Calculated properties

[r²SCAN molecular dynamics] Si(100)-(2×1), with one F on each dimer atom, one impact of a neutral 5 eV Cl atom, incident along the normal, on a line that passes 1.31 Å from Si 2.5 Å below the top and 0.63 Å from Si 3.9 Å below the top, slab at 0 K (remark: the total energy wasn't well conserved; one trajectory, not a mean): maximum recoil energy of any Si target atom = 0.47 eV, maximum recoil energy of any F target atom = 0.55 eV